Simulation summary

Formula & Symmetry & Method & Energy of mixing from SnSi2 and SnGe2 in the Cm structure [meV/atom] \\
\hline
monoclinic Sn$_4$Si$_7$Ge & Cm, monoclinic & DFT (PBEsol) & 3.485 \\